Simulation summary

rhombohedral GaInO₄Zn (R3m), lithium atom occupying a zinc lattice site, ordered host, 1×10²⁰ defects per cm³ in charge state -1, excluding free-carrier scattering | r2SCAN + T-matrix and Boltzmann transport (remark: this method missed its lab check on dopants that give free carriers; the real, disordered material conducts heat much less well) | mean phonon-defect scattering rate τ⁻¹ at 1.5 THz from the mass perturbation VM alone: 0.37 ns⁻¹ | mean phonon-defect scattering rate τ⁻¹ at 3 THz from the mass perturbation VM alone: 10 ns⁻¹